First-principles data

monoclinic Pt3Ni5GeSi3 (Pm), neutral vacancy on the Si sublattice (V_{Si}) (next to 6 Ni and 3 Pt), periodic cell with 24 atoms
functional: r²SCAN
mean outward shift of the defect site's first shell of neighbours: -0.075 Å
largest shift of a host atom: 1.698 Å